First-principles data

crystal	system	theory	remark	result
clean amorphous InGaZnO₄	surface Ga atom (bonded to 3 O, and to C of the adsorbate; 1.2 Å below the adsorbate-free surface's top heavy atom) beside reacted CF2 (split into CF (on Ga and O) and F (on Ga and Zn)), adsorbate coverage of 0.86 per nm²	PBEsol ΔSCF on r2SCAN+rVV10 geometries	its lab check passed, but had no case like this; one small patch, and a learned potential made the glass; other products may be lower	XPS chemical shift of Ga 2p3/2 from the substrate component 1.04 eV
amorphous SiO2 with 4.1 F per nm²	etch step (*O)SiF3 + HF(g) + NH3(g) → *OH + NH3(g) + SiF4(g) (HF breaking the last Si-O back bond, with NH3 as the proton's relay; once the site has reacted with 1 HF), at the Si that starts bonded to F at 1.56, F at 1.57, F at 1.57 and O at 1.61 Å, whose 1.61 Å bond breaks, 1.45 nm² cell	r2SCAN+rVV10	this method missed its lab check on barriers; a barrierless path may exist; a higher saddle may lie on the way; a lower adsorbed state, with the proton already passed, may exist; one patch of a glass that a learned potential made; one site of one small amorphous model; the saddle covers only a later part of the step; the surface is metastable, as it has a lower form	energy barrier from the adsorbed reactants to the transition state 0.17 eV; overall activation energy (maximum energy rise from any state to any later state, desorption included) 1.24 eV
gas-phase reaction SbH2Cl → SbH2 + Cl	-	ωB97M-V//PBE0-D3(BJ)	-	bond dissociation enthalpy at 298 K 316.2 kJ/mol; G(products) − G(reactants) at 298 K and 1 bar 280 kJ/mol; G(products) − G(reactants) at 500 K and 1 bar 256 kJ/mol; G(products) − G(reactants) at 700 K and 1 bar 231 kJ/mol
the reaction Ir(EtCp)(CO)2(g) → Ir(s) + 23/4 C(s) + CO2(g) + 9/4 CH4(g)	-	RPBE//rev-vdW-DF2	this method missed its lab check, putting depositions too far uphill	ΔE_el for the reaction -2.79 eV; reaction free energy at 200 °C with each gas at 1 bar -4.00 eV; reaction free energy at 300 °C with each gas at 1 bar -4.22 eV; reaction free energy at 400 °C with each gas at 1 bar -4.43 eV
amorphous In₂O₃ with one O atom replaced by N	O site originally coordinated by four In atoms at 2.10, 2.18, 2.21 and 2.22 Å	HSE06 (relaxed in HSE06)	a learned potential made the glass; not checked against measurements, and a related check on crystals missed; the RPA puts such levels lower in energy; one site in one model	(1+/1-) CTL below the CBM 0.13 eV
gaseous ZrCl3(StBu)⁺	doublet, cation of: (tert-butanethiolato)trichlorozirconium	ωB97X-D3(BJ)	-	Hirshfeld charge on Zr 0.67 e; least positive chlorine partial atomic charge (Hirshfeld) -0.09 e; most positive chlorine Hirshfeld atomic charge -0.07 e; Hirshfeld charge on the tert-butanethiolato ligand 0.57 e; Hirshfeld N_α − N_β for the Zr atom 0.04; lowest Hirshfeld spin population among the chlorine atoms 0.00
W(NtBu)2(NMe2)2 adsorbed on Si(100)-(2×1), with one Cl on each dimer atom	0.42 intact molecules per nm²	r2SCAN+rVV10	not checked against measurements; the gap nearly closes, so it's sensitive to the cell and method	binding energy to the surface (negative if bound) -0.61 eV
hydroxylated monoclinic ZrO2(-111), with 4.5 bridging OH per nm²	band of the Si-O stretch of O bonded to Si and two Zr (mixed with the skeletal bend at Si bonded to three C and O; one mode per cell) at the reacting site after the step O-H* + SiMe3(NMe2) → O-SiMe3* + HNMe2, 1.3 nm² cell	r2SCAN+rVV10	such values missed their lab check in r2SCAN+rVV10; the product may have lower forms	harmonic frequency 903 cm^-1; ν̃_harm with H replaced by ²H 888 cm^-1
the reaction Mo((CH3)3CN)2* → Mo(CH3C(CH2)(CH3)N)((CH3)3CN)* + H* on Mo(321)	-	rev-vdW-DF2	this method puts whole depositions too far uphill	reaction energy relative to isolated adsorbed species, without coadsorbate interactions -1.01 eV
polar orthorhombic (Pca21) Hf₀.₅Zr₀.₅O₂ with Yb on 6.25% of the cation sites and compensating vacancies on 1.56% of the O sites	zero stress, single Hf₁₅Zr₁₅Yb₂O₆₃ SQS, homogeneous polarization switching via the tetragonal phase	HSE06 on r2SCAN+rVV10 geometries	4f levels left out	calculated bandgap energy (at the transition state) 5.4 eV
clean TiN(100) surface	reaction Ru(dmbd)(CO)3 → Ru(CO)3* + dmbd* (Ru(dmbd)(CO)3 = tricarbonyl(2,3-dimethylbutadiene)ruthenium) at a full inhibitor layer of butylphosphonic acid (bound by BuPO3H2 → PC4H10O3* + ½ H2; 5.6 per nm²), less one molecule per cell,, surface cell area 1.78 nm², p = 10 Pa	transition-state theory on optB88-vdW//r2SCAN+rVV10	not checked against measurements; a surface atom is drawn up, over an unknown barrier; from a constrained structure, not a true saddle; its electronic state is in doubt; the top may be a constrained point on the way into the layer; with estimated vibrations	log10 of the rate constant from the adsorbed state in s⁻¹ at 250 °C -65.7
gaseous bis(ethylcyclopentadienyl)magnesium (Mg(EtCp)2)	C atom (bonded to 3 C and Mg; one of 2 alike), in the isolated-molecule limit	RPBE ΔSCF on r2SCAN+rVV10 geometries	its lab check passed, but lacked some of these elements	C 1s ionization potential (IP, relative to vacuum, aligned to one experimental line) 289.71 eV; C 1s chemical shift referenced to the carbon atom bonded to 4 H in the free CH₄ molecule -1.13 eV
gas-phase reaction Hf(CH3O)3Cp + Si(OH)(CH3)(OSiH3)2 → Hf(OSi(CH3)(OSiH3)2)(CH3O)3 + CpH	second reactant: a molecular model of a silanol beside a methyl; surface modeled: a low-k organosilicate	r2SCAN-D4//ωB97X-D3(BJ)	not checked against measurements	Δ_rH(298 K) -22.2 kJ/mol
amorphous In-Ga-Zn oxide (In:Ga:Zn = 2:2:1)	O atom (bonded to 2 In and 2 Zn at 1.96 to 2.24 Å), defect-free, quenched sample 8	r2SCAN meta-GGA	such values missed their lab check; a learned potential made the glass	NQCC C_Q for ¹⁷O 2.81 MHz; η_Q 0.56
HCl adsorbed on amorphous Si2N2O with 1.7 NH2, 3.4 OH and 3.4 NH per nm²	coverage 0.85 per nm², reacted: split into Cl (unbound) and H (on N), 1 Cl-H bond opened	rev-vdW-DF2//r2SCAN+rVV10	not checked against measurements; one small patch, and a learned potential made the glass; the surface is metastable, as it has a lower form; other products may be lower	reactive adsorption energy from the gas (negative if exothermic) -0.99 eV
one Ga atom on a free-standing pristine MoS₂ monolayer with the trigonal prismatic 1H structure	-	r2SCAN+rVV10	not checked against measurements	ΔE‡ for passage through the sheet, relative to the landing site 4.98 eV